Computed values

crystal; symmetry; method; result; expt.
ZrNbI5; P1, no. 1; r²SCAN+D4; "density 5.61 g/cm³; E_compound − E_competing phases 50 meV per atom; N(E_F) 0.00 per eV per atom"; -
BeB2S4; I-4, no. 82; HSEsol; magnetic moment 0.00 μ_B/atom; -
spinel cadmium iron oxide; -; r²SCAN+U; "density 5.75 g/cm³; E_compound − E_competing phases 15 meV per atom"; density 5.76 g/cm³ (spinel, X-ray density)
Ir2CuBe3; P-3m1; r2SCAN; "density 12.69 g/cm³; cohesive energy (E_coh) 5.43 eV atom⁻¹; N(E_F) 0.18 per eV per atom"; -
YCo2Pb; Pmma, no. 51; r2SCAN; "density 8.86 g/cm³; E_compound − E_competing phases 145 meV per atom; cohesive energy (E_coh) 4.30 eV atom⁻¹; N(E_F) 0.67 per eV per atom"; -
Pt3In2; P63/mmc, no. 194; r2SCAN; magnetic moment 0.00 μ_B/atom; -
Sn4SCl6; Imm2, no. 44; HSEsol; atomic volume 26.3 Å³/atom; -
Li3IrO4; C2/m; r2SCAN; formation energy -1.66 eV atom⁻¹; -